Task: estimate the r2SCAN result for the (0 1 0) surface plane of NaC (Immm) (13.5 Å slab).
Answer: ionization energy 5.39 eV

Task: estimate the PBEsol+D3(BJ) result for the (11-20) surface plane of Zn3S2Se (P3m1) (3.9 Å slab) (remark: doubtful: it includes the strain energy of another functional's geometry).
Answer: surface energy 0.61 J/m2

Q: What does PBEsol give for the (001) surface of ScHfZr2 (Pnma) (19.2 Å film)?
A: The work function is 3.22 eV.

Measurements on bulk NbRh (L1_0, P4/mmm) find a band gap of 0 eV (a metal, no gap).
Task: estimate the HSE03 result for the (001) surface of NbRh (P2/m) (18.0 Å film).
Answer: theoretical band gap 0.00 eV

Task: estimate the MACE-MPA-0 (machine-learned potential) result for an Au-for-Pt substitution (Au(Pt)) (site 4 of 4) in La7RuPt4 (Cm) (1/12 substitution).
Answer: substitution energy 0.93 eV

Task: estimate the r²SCAN+SOC result for the (0 1 0) surface plane of Mg4La2IrRh (Amm2) (6.2 Å slab) (remark: doubtful: it includes the strain energy of another functional's geometry).
Answer: surface energy 1.00 J/m2

Q: What does PET-OMat-S (machine-learned potential) give for Zr6B3N2 (C2/m)?
A: The formation energy is -0.99 eV/atom.

Task: estimate the PBEsol result for the (11-20) surface plane of Li3CuCl4 (R3m) (7.6 Å slab).
Answer: surface energy 0.20 J/m2